LDA gives orthorhombic ordered AgGe0.5Si0.5Se2 in Fmm2 a formation energy from the elements of -0.2 eV per atom.
rVV10 predicts that SnPt4S3Se7 in P3m1 has a formation energy from the elements of -0.4 eV per atom.
r2SCAN predicts that Cd2HgTe3 in P3m1 has a volume per atom of 35 Å³ per atom.
r2SCAN gives CdZn2HgSeTe3 in Cm (+1% biaxial strain in the (001) plane) a computed minimum vertical band gap of 0.733 eV.
r2SCAN predicts that orthorhombic Nb3Al5 in Cmmm has an intrinsic resistivity at 300 K of 25 μΩ cm.
MACE-MPA-0 (machine-learned potential) gives TiNbVW in F-43m a formation energy from the elements of 0.0 eV per atom.
PET-OMat-S (machine-learned potential) predicts that Na6S2Se in I4/mmm has a shear modulus (VRH average) of 14.57 GPa, an isotropic Young's modulus in the Voigt–Reuss–Hill (VRH) scheme of 36.35 GPa, a C11 of 43.03 GPa, a C12 of 14.43 GPa, a C13 of 13.83 GPa and a C33 of 46.16 GPa.
PBEsol gives orthorhombic LaYCo2Ge2Si4 in Amm2 a formation energy from the elements of -0.7 eV per atom.